1. aluminum and yttrium co-doped monoclinic ZrO2 (P21/c) on 6.25% and 6.25% of cation sites respectively, with 3.12% of O sites vacant for charge compensation, stress-free, one quasi-random Zr28Al2Y2O62 cell: r2SCAN+rVV10 mean Born charge of aluminum 3.32 e, mean Born charge of zirconium 5.21 e, mean Born charge of yttrium 3.93 e, mean Born charge of oxygen -2.59 e
2. wurtzite AlN in which Si replaces 4.17% of the cations and C replaces 4.17% of the anions, stress-free, one quasi-random Al46Si2C2N46 cell: r2SCAN+rVV10 average Z*_Born(Al) for directions perpendicular to c 2.53 e, average cc component of the Born effective charge tensor of Al 2.70 e, average Z*_Born(Si) for directions perpendicular to c 2.98 e, average cc component of the Born effective charge tensor of Si 2.90 e, average Z*_Born(N) for directions perpendicular to c -2.55 e, average cc component of the Born effective charge tensor of N -2.71 e
3. aluminum and gallium co-doped monoclinic Hf0.5Zr0.5O2 (P21/c) on 6.25% and 6.25% of cation sites respectively, with 3.12% of O sites vacant for charge compensation, stress-free, one quasi-random Hf14Zr14Al2Ga2O62 cell: r2SCAN+rVV10 mean Born charge of aluminum 3.40 e, mean Born charge of hafnium 5.09 e, mean Born charge of zirconium 5.14 e, mean Born charge of gallium 3.43 e, mean Born charge of oxygen -2.53 e
4. Ca-Zr co-doped wurtzite AlN with 8.33% Ca and 8.33% Zr on the cation sites, (0001) film at -3% biaxial strain, one quasi-random Al40Ca4Zr4N48 cell: r2SCAN+rVV10 average Z*_Born(Al) for directions perpendicular to c 2.56 e, average cc component of the Born effective charge tensor of Al 2.70 e, average Z*_Born(Ca) for directions perpendicular to c 2.22 e, average cc component of the Born effective charge tensor of Ca 2.36 e, average Z*_Born(Zr) for directions perpendicular to c 3.93 e, average cc component of the Born effective charge tensor of Zr 4.15 e